| Crystal | Symmetry | Theory | Volume [Å³ per atom] |
|---|---|---|---|
| CN$_{3}$V$_{4}$ | P2/m | GGA-PBEsol | 8.4 |
| Na4Br2IClF4 | Amm2 | GGA-PBEsol | 20.2 |
| Cd$_{5}$SSe$_{2}$Te$_{3}$Zn | Cm | GGA-PBEsol | 29.3 |
| Br$_{2}$ILa | R-3m | vdW-DF-cx | 33.3 |